InGaZnO4 (amorphous, low density, 5.53 g/cm³), O atom (neighbours Ga at 1.82 Å (which has 4 O), In at 2.16 Å (6 O), In at 2.28 Å (4 O); 2.71 Å from the defect) at interstitial H (charge -1; as H on metal; nearest metals In at 1.7 Å, Ga at 2.9 Å, In at 2.9 Å, Ga at 3.4 Å and Ga at 3.5 Å); HSE06 ΔSCF on r2SCAN geometries (remark: not checked against measurements; a learned potential made the glass; usually not the lowest form at this charge; includes a lasting rearrangement of the glass; without the cell's charged background, about 0.2 eV higher per unit of positive charge); core-level O 1s binding-energy shift (relative to its element's mean in the defect-free film): -0.65 eV